With DFT (PBEsol), we obtain for YPd in Pnma a density of states within about 0.2 eV of the Fermi energy of 0.635 states/eV per atom, a shear modulus (VRH average) of 30.09 GPa, a Young's modulus E in the Hill approximation of 81.47 GPa, a ν_H of 0.354, a polycrystalline longitudinal sound velocity of 4.199 km/s and a speed of sound (shear waves, polycrystal) of 1.998 km/s.
Calculations on BaSc4Ga5 in P4/mmm with hybrid DFT (HSE06) (remark: doubtful) yield a density of states within about 0.2 eV of the Fermi energy of 0.377 states/eV per atom.